First-principles data

Mn$_{4}$Fe$_{2}$PbSi (P$\bar{4}$m2, #115) by PBEsol+DMFT -> largest lasting magnetic moment of any d shell in the paramagnetic regime 3.008 μB, largest instantaneous d-electron local moment 3.278 μB
SrNiGeN (100) surface (P4/nmm, #129), film 5.6 angstroms in thickness by PBEsol+DMFT -> largest lasting magnetic moment of any d shell in the paramagnetic regime 0.015 μB, largest instantaneous d-electron local moment 0.631 μB, ratio of the quasiparticle effective mass to the band mass 1.006
zinc blende mercury selenide, nickel substituting for mercury, 1/16 substitution by PBEsol+DMFT -> largest lasting magnetic moment of any d shell in the paramagnetic regime 0.700 μB, largest instantaneous d-electron local moment 1.047 μB
VW4CN4 (P3m1), neutral W-on-V antisite, 40-atom cell by PBEsol+DMFT -> largest lasting magnetic moment of any d shell in the paramagnetic regime 0.128 μB, largest instantaneous d-electron local moment 1.722 μB